Calculated properties

## the gas-phase dissociative ionization e⁻ + RuH(CO)4 → RuH(CO)3⁺ + CO + 2 e⁻
ωB97M-V//ωB97X-D3(BJ) results
remark: not checked against measurements; far from the other functionals
0 K thermochemical limit for the reaction: 8.46 eV

## tetragonal (P42/nmc) Hf<sub>0.5</sub>Zr<sub>0.5</sub>O<sub>2</sub> doped with 6.25 at.% Ce (cation basis), fully relaxed, single Hf<sub>15</sub>Zr<sub>15</sub>Ce<sub>2</sub>O<sub>64</sub> SQS
LDA results
remark: not checked against measurements
average high-frequency dielectric constant ε<sub>∞</sub>: 5.59

## amorphous In-Ga oxide (In:Ga = 1:1), In atom (neighbours O at 1.99, 2.05, 2.07 and 2.13 Å; nearest metal In at 3.17 Å; 3.59 Å from the defect) at an O vacancy holding one H (charge 0; as H on metal; the missing O was bonded to 3 In; nearest metals In at 1.9 Å, In at 2.1 Å, Ga at 3.2 Å, In at 3.3 Å and In at 3.5 Å)
HSE06 on r2SCAN geometries results
remark: not checked against measurements; a learned potential made the glass; it may ionize in a larger cell; this method's Ga and In couplings were 30 to 70% too small in two measured radicals; the isotropic part lacks core polarization; this form is never the stable one in HSE06
A<sub>iso</sub>(¹¹⁵In): 68.6 MHz
principal hyperfine parameter A<sub>ii</sub> of ¹¹⁵In (smallest in magnitude): 66.2 MHz
second-strongest principal hyperfine coupling to the indium-115 nucleus: 66.6 MHz
principal value of A(¹¹⁵In) with the largest magnitude: 73.0 MHz

## non-crystalline InGaZnO<sub>4</sub>, Ga atom (neighbours O at 1.81, 1.85 and 1.89 Å; H at 1.60 Å; nearest metal Ga at 3.18 Å; 1.6 Å from the defect) at an O vacancy holding two H (charge +2; as one H on metal and a hydroxyl; the missing O was bonded to 1 In, 1 Ga and 1 Zn; nearest metals Ga at 1.8 Å, In at 2.4 Å, Zn at 2.5 Å, Zn at 3.0 Å and Ga at 3.6 Å)
r2SCAN results
remark: such values missed their lab check; a learned potential made the glass
⁷¹Ga quadrupolar coupling constant C_Q: 12.9 MHz
EFG asymmetry parameter η: 0.54